Calculated properties

| Crystal | Symmetry | System | Functional | Result |
|---|---|---|---|---|
| Bi4SOSe2Cl4 | No. 8 | +4.5% strain applied along the [001] axis | HSE06+D3(BJ) | theoretical smallest direct gap 2.356 eV |
| MoSnSSe3 | P3m1 | - | HISS+SOC | theoretical band gap 0.00 eV |